{"formula": "a-Ta0.6Si0.4O2.3/4H-SiC stack", "xc": "dielectric-dependent PBE0", "remark": "a learned potential made the glass", "computed insulator bandgap Eg [eV]": 6.378}